Sr2ZrPbO6 in I4/m by DFT (LDA) (remark: doubtful: it includes the strain energy of another functional's geometry) -> heat of formation -2.9 eV atom⁻¹
ordered Hf0.5Zr0.5O2 in P-4m2, #115, +1% uniaxial strain along [001] by WC -> orientationally averaged effective hole mass (harmonic average) 1.269 mₑ
CaAsO3 in Fm-3m by AM05 -> calculated E_gap 0.4 eV
AgTlI2 in I4/mcm, #140, +0.5% biaxial strain in the (001) plane by HSE06@PBE -> calculated E_gap 1.8 eV
Nb3Mo3Al2 in Pmm2, #25 by PET-MAD-S 1.6 (machine-learned potential) -> heat of formation -0.2 eV atom⁻¹
AlB3N4 in Amm2, #38, at 1 GPa by rVV10 -> electron band mass 0.84 mₑ
hexagonal gallium(III) nitride, +3.6% biaxial strain in the (11-20) plane by DFT-PBEsol -> unit cell dimension a 3.253 Å, cell length c 5.370 Å, mass density 5.811 g/cm3, average nearest-neighbor distance ⟨d_NN⟩ 1.967 Å, minimum first-shell distance around Ga 1.967 Å, largest Ga–ligand distance in the first coordination shell 2.005 Å; vs experimental value: unstrained GaN (hexagonal, P63mc): a = 3.189, c = 5.186 Å; unstrained GaN (wurtzite, P63mc): density 6.1 g/cm³ (300 K)
Mg3CuO4 in Pm-3m, #221, +0.5% biaxial strain in the (001) plane by DFT (LDA) -> density of states within about 0.2 eV of the Fermi energy 0.171 states/eV per atom